With PET-OMAD-S (machine-learned potential), we obtain for moissanite-6H (silicon carbide) (starting from P63mc structure 2) an E − E(R3m) of -0.63 meV atom⁻¹.